Computed values

Task: estimate the DFT-PBE result for Ca2RuTaO6 (space group No. 123) (on the lattice of Sr2RuTaO6).
Answer: density of states within about 0.2 eV of the Fermi level 0.258 states/eV per atom, spin polarisation near the Fermi level -51.33 % and largest spin moment on one atom 0.779 μB

Task: estimate the DFT-PBEsol result for B2AsN (space group No. 160).
Answer: volume 9.7 Å³ per atom

Task: estimate the PET-OMAD-S+D3(BJ) (machine-learned potential) result for ScPS4 (space group No. 82).
Answer: lowest optical phonon at the zone centre (negative if imaginary) 94.40 cm⁻¹

Task: estimate the DFT-PBEsol result for TiW3 (space group No. 65).
Answer: density of states within about 0.2 eV of the Fermi level 0.763 states/eV per atom and mean Fermi velocity 4.750 10⁵ m/s

Q: What does PET-OMat-S (machine-learned potential) give for PrNi2Sb2 (space group I4/mmm) (remark: not the ground state)?
A: The lowest optical phonon at the zone centre (negative if imaginary) is -60.10 cm⁻¹.

Q: What does DFT-PBE give for MgSiO3 ilmenite?
A: The calculated smallest direct gap is 5.850 eV.
Experimentally, MgSiO3 (enstatite, Pbca) has a band gap of 8.8 eV (300 K, normal-incidence specular reflectance).

Q: What does HSE06@PBE give for an atomically thin sheet of MoSSe?
A: The calculated band gap is 1.96 eV.

Task: estimate the DFT-PBEsol result for Al2NP (space group P3m1) (remark: without LO-TO splitting).
Answer: highest zone-center phonon frequency 646 cm⁻¹